First-principles data

| formula | space group | case | theory | remark | result |
|---|---|---|---|---|---|
| β-Si3N4(10-10) surface terminated with 4.5 NH2 and 4.5 NH per nm² | - | band of the Si-N stretch of NH2 bonded to Hf and Si (mixed with the wag of NH2 bonded to Si; 2 modes per cell) at the reacting site after the step N-H* + Hf(NMe2)4 → N-Hf(NMe2)3* + HNMe2, 1.3 nm² cell | r2SCAN+rVV10 | such values missed their lab check in r2SCAN+rVV10; the product may have lower forms | harmonic vibrational frequency of the band's lowest mode 746 cm^-1; harmonic wave number of the uppermost mode in the band 764 cm^-1; harmonic wavenumber for polarization perpendicular to the surface 763 cm^-1; harmonic IR band position for light polarized parallel to the surface 756 cm^-1 |
| gaseous Cr(C2H4)(CO)4 | - | name: tetracarbonyl(ethylene)chromium | ωB97M-V//ωB97X-D3(BJ) | a ground state's spin is unsure | energy change on structural relaxation of the cation after vertical ionization -0.55 eV |
| monoclinic (P21/c) Hf0.25Zr0.75O2 with La on 6.25% of the cation sites and compensating vacancies on 1.56% of the O sites | - | stress-free, one quasi-random Zr23Hf7La2O63 cell | PBEsol | not checked against measurements | ⟨ε∞⟩ 5.20 |
| non-crystalline In2O3 | - | O atom (bonded to 4 In; to 3 In without the defect; 2.19 Å from the defect) at interstitial H (charge -1; as a hydroxyl; nearest metals In at 2.4 Å, In at 2.6 Å, In at 2.6 Å, In at 2.9 Å and In at 2.9 Å) | LAK on r2SCAN geometries | such values missed their lab check; a learned potential made the glass; it may ionize in a larger cell; metals trap two of the electrons, and in HSE06 such forms are almost never as stable as charge +1; includes a lasting rearrangement of the glass | ¹⁷O quadrupole coupling constant (C_Q) -3.08 MHz |
| free-standing (001) slab of monoclinic (P21/c) Hf0.5Zr0.5O2 with 6 cation layers | - | Hf and Zr in alternate planes, 2×1 cell, bare, doped with 2 Y for Hf and 1 O vacancy per 53 Å² cell, dopants in the outermost cation layer at the face with the lower vacuum level before doping | r2SCAN+rVV10 | this method missed its lab check | segregation energy relative to the middle of the film (negative = favorable) -0.779 eV per Y |
| α-cristobalite SiO2(101) with 4.9 single silanols per nm² | - | band of the antisymmetric Ru-C stretch of C bonded to O and Ru (mixed with the torsion of OH bonded to Si; one mode per cell) at the reacting site after the step Ru(chd)(CO)3 → Ru(chd)(CO)2* + CO (chd = 1,3-cyclohexadiene), 1.6 nm² cell | r2SCAN+rVV10 | such values missed their lab check in r2SCAN+rVV10; the product may have lower forms | harmonic frequency 508 cm^-1 |
| m-HfO2 | - | N–N complex (N(O)–N(O)), on the O site with 4 Hf neighbours at a mean 2.20 Å and the O site with 4 Hf neighbours at a mean 2.20 Å, net spin 0 μB at charge 0 and 1 μB at charge -1, in a metastable form at charge 0 | HISS | one charge is never the lowest (negative U); a lower electronic state was found; the host also self-traps holes; such values missed their lab check | vertical emission energy for radiative hole capture at charge state -1 0.72 eV |
| a-In-Ga-O (cation ratio In:Ga = 1:2) | - | O atom (neighbours Ga at 1.90 Å (which has 4 O), Ga at 1.95 Å (4 O), Ga at 2.16 Å (5 O), In at 2.29 Å (6 O); 2.85 Å from the defect) at an O vacancy holding one H (charge -1; as H on metal; the missing O was bonded to 1 In and 2 Ga; nearest metals Ga at 1.5 Å, In at 1.6 Å, Ga at 2.3 Å, Ga at 3.3 Å and In at 3.4 Å) | LAK on r2SCAN geometries | such values missed their lab check; a learned potential made the glass; metals trap two of the electrons, and in HSE06 such forms are almost never as stable as charge +1 | ¹⁷O quadrupole coupling constant (C_Q) -2.68 MHz; EFG asymmetry parameter η 0.38 |
| amorphous InGaZnO4 of low density (5.53 g/cm³) | - | O atom (of a hydroxyl; neighbours Zn at 1.96 Å (which has 5 O), Ga at 2.10 Å (5 O), Zn at 2.40 Å (5 O); H at 0.973 Å; 0.97 Å from the defect) at interstitial H (charge +1; as a hydroxyl; nearest metals Zn at 2.4 Å, Ga at 2.7 Å, Zn at 2.8 Å, Ga at 2.8 Å and Zn at 2.9 Å) | r2SCAN ΔSCF | a learned potential made the glass; without the cell's charged background, about 0.2 eV higher per unit of positive charge | O 1s XPS binding energy shift vs. the mean over O atoms in the defect-free film 0.91 eV |
| F-terminated α-Al2O3(0001) (15.3 F/nm²) | - | ligand transfer F* + Al(C2H5)3 → C2H5* + AlF(C2H5)2, which hands C2H5 to a top Al atom (originally bonded to 3 O and 3 F), 1.37 nm² cell | RPBE//r2SCAN+rVV10 | r2SCAN+rVV10 missed its lab check on barriers; a surface atom is also pulled from its site; the product has a lower form | effective activation energy Ea,eff (largest uphill climb from any state to a later one, desorption included) 2.23 eV |
| tantalum arsenide TaAs | I41md, tetragonal | freestanding 1.17-nm-thick (001)-oriented thin film, 8 atomic layers, unlike faces with the top one Ta-terminated, with 8.4 N atoms/nm² adsorbed in an ordered layer on the top face, 300 K, current along the more conductive in-plane <100> axis | RPBE on rescaled r2SCAN geometries | not checked against measurements; for the clean film: a lower magnetic state may have been missed | G_bal/G_bal,clean along the same crystal direction 1.08 |
| (111) face of bare rhodium | - | ordered monolayer of the carboxylic acid C12H24O3 (R-COOH → RCOO* + ½ H2, R = 11-hydroxyundecyl) | rev-vdW-DF2 | this kind of calculation missed its lab check | optimal packing density among 4.02, 4.6 and 5.36 (lowest energy per molecule) 4.02 molecules/nm² |
| Cl/Si0.5Ge0.5(100)-(2×1) with two Cl per dimer, one on each atom | - | C atom (in C2H5Zn; bonded to 2 H, C and Zn) of reacted ZnEt2 (split into C2H5ClZn (with Cl from the slab, on Cl) and C2H5 (on Ge)), coverage 0.82 per nm² | PBEsol ΔSCF on r2SCAN+rVV10 geometries | not checked against measurements; one random arrangement of the alloy; other products may be lower | C 1s chemical shift relative to C bonded to 2 H, C and Zn in gas-phase Zn(C2H5)2 -0.22 eV |
| reactant complex of the gas-phase abstraction Ir(EtCp)(CO)2 + H → Ir(cyclo[C(CHCH3)CHCHCHCH])(CO)2 + H2 | - | doublet | ωB97X-D3(BJ) | - | interatomic distance R(C-H) for the bond cleaved during the reaction 1.10 Å; Mayer bond index of the C-H bond that the reaction cleaves 0.94; H–H distance (bond formed in the reaction) 4.15 Å; MBO(H–H) for the bond made in the reaction 0.00 |
| rhombohedral Bi2Te3 | R-3m | Ti on Bi's site, with the pure elements as reservoirs | HSE06 | a hybrid suits this metal reservoir poorly; not checked against measurements | energy of defect formation with the Fermi level at the gap centre -1.44 eV; lowest-formation-energy charge state at midgap 0.00 e; E_f(q = +1, EF = E_VBM) -1.64 eV; E_f(q = 0, EF = E_VBM) -1.44 eV |
| FE Hf0.5Zr0.5O2(111) (Pca2_1) between (111)-oriented platinum plates with no voltage across them | - | 6 cation planes thick, ordered alloy, fcc Pt strained to fit the film, abrupt single-domain model, polarization counted from cubic fluorite, with 1 O added for each outermost cation at its top interface | RPBE on r2SCAN+rVV10 geometries | not checked against measurements; an electrode reconstructed | average electron barrier of the two contacts, poled up minus poled down 0.23 eV |